{"compound": "an extra F atom in amorphous WSi2", "system": "mean over cells", "method": "r2SCAN on a learned potential's geometries", "remark": "a learned potential made the glass; too high, as those sites weren't relaxed in DFT", "median relative energy of the remaining sites above the ground-state site [eV]": 2.40}